compound  space group  system  theory  result
Na3Li2Cu3Ti4O12  C2/m  -  r2SCAN+U  formation energy -2.44 eV per atom
HgNbO3  P41212  -  r²SCAN  net magnetic moment 0.00 μB per atom
Ti6Ga2O  Fm-3m  -  HSE  computed band gap 0.31 eV
Hf3Ni3Sb4  I-43d  -  HSEsol  computed band gap 0.78 eV
Mg2CoH6  Cm  -  r²SCAN  formation energy -0.26 eV per atom
IrGeP  Pmn21  -  HSE  formation energy -0.64 eV per atom
LiCu  R-3m  spin-orbit: if heavy  linear response in r2SCAN  electron-phonon coupling λ 0.41
MgTeS3  P63  (10-11) surface  r2SCAN+rVV10  surface energy 0.45 J/m²
La8TcNi  I-4m2  -  r²SCAN  formation energy -0.11 eV per atom
Rb4O  Pbam  -  GGA-PBEsol  resistivity at 300 K 15.3 μΩ cm
TiNbRu4Ga2  P4/mmm  (312) surface  GGA-PBEsol  surface energy 2.83 J/m²
Ti3AlN  Pm-3m  -  r2SCAN, from the optical spectrum  plasma energy of the free electrons 2.14 eV
MgGeSe2  R-3m  -  HSE  computed least direct gap 1.54 eV; computed band gap with spin-orbit coupling 1.20 eV
Mg3Rh3In  R-3m  (01-12) surface  r²SCAN  surface energy 1.61 J/m²
AgSe  R-3m  -  r2SCAN+D4  net magnetic moment 0.00 μB per atom
G-phase MnAl12  -  (100) surface  r²SCAN  surface energy 1.21 J/m²